Formula	Symmetry	Case	Theory	Surface energy [J/m2]
(311) fcc Ca surface	-	-	r2SCAN	0.56
Tl3TaSe4	I-43m	(110) surface	r²SCAN+rVV10	0.26
nickel gallium germanide Ni$_2$GaGe$_3$	R3m	(01-18) face, spin-paired calculation	r2SCAN	1.07
Ca-Ni-Al compound CaNi$_2$Al$_5$	Immm	(001) face, spin-paired calculation	r2SCAN	1.42
HoHg3	P63/mmc	(10-10) surface	r2SCAN	0.63
(101) Y$_7$V$_8$SbO$_{32}$ surface	I-4	-	r2SCAN	0.99
strontium indium ruthenium oxide Sr$_2$InRuO$_6$	C2/m	(110) face	r2SCAN	1.46
Pt-Ag-Bi compound PtAgBi$_2$	P-3m1	(02-21) face	r²SCAN+rVV10	0.85